r2SCAN+rVV10 gives monoclinic TaOsTe4 (C2/m) an E_form of -0.3 eV/atom.
r2SCAN predicts that orthorhombic AlMgLu (Imma) has an E_form of -0.3 eV/atom.